orthorhombic Cs2As2P (Fmmm, orthorhombic) was studied in vdW-DF3-opt1 (remark: doubtful: the cell and its end members may not have kept one structure), where its mixing enthalpy with respect to Fmmm Cs2As3 and Fmmm Cs2P3 equals 21.45 meV per atom.